First-principles data

Task: estimate the LDA result for hexagonal Ba2AgAuAs2 (P-6m2).
Answer: volume 26.0 Å³/atom

Q: What does r²SCAN+D3(BJ) give for monoclinic niobium disulfide (Cm)?
A: The density of states within about 0.4 eV of the Fermi level is 0.696 states/eV per atom and the highest zone-centre vibration of the computed cell is 393.8 cm⁻¹.

Task: estimate the GGA-PBEsol result for tetragonal ordered K1.5Na0.5O (P-4m2) (remark: doubtful: the cell is unstable against strain in DFT).
Answer: elastic constant C11 43.79 GPa, elastic constant C12 44.45 GPa, elastic constant C13 13.90 GPa, elastic constant C33 73.21 GPa and elastic constant C44 -15.88 GPa

Q: What does r²SCAN give for CuBiHfS4 (Imma)?
A: The lowest optical phonon at the zone centre (negative if imaginary) is 40.41 cm⁻¹.

Task: estimate the HSE06 result for monoclinic Ba2Ga4Te3Se5 (Pm).
Answer: mean distance from Te to its 2 nearest neighbours 2.625 Å and mean distance from Se to its 2 nearest neighbours 2.436 Å

Q: What does r²SCAN give for tetragonal AgCu2I4 (I-4)?
A: The energy of formation is -0.38 eV/atom.

Q: What does GGA-PBEsol give for tetragonal BaAgGa3 (I4mm) (biaxially strained by +2.4% in the (001) plane, cell otherwise fixed)?
A: The density of states within about 0.2 eV of the Fermi level is 0.441 states/eV per atom, the energy relative to the unstrained cell is 9.010 meV/atom and the mean in-plane stress, positive in tension is 2.570 GPa.

Task: estimate the GGA-PBEsol result for trigonal ordered Mg0.125Cd0.875Te (P3m1).
Answer: lowest optical phonon at the zone centre (negative if imaginary) 26.70 cm⁻¹, mean lattice thermal conductivity at 300 K 3.660 W/(m K), lattice thermal conductivity across the c axis at 300 K 3.476 W/(m K), lattice thermal conductivity along the c axis at 300 K 4.029 W/(m K) and mean lattice thermal conductivity at 300 K with a single isotope of each element 3.700 W/(m K)